Simulation summary

[MACE-MPA-0 (machine-learned potential)] Si5GeN8 in R-3m: alloy formation enthalpy from the Fd-3m parent compounds Ge3N4 and Si3N4 = 26.04 meV atom⁻¹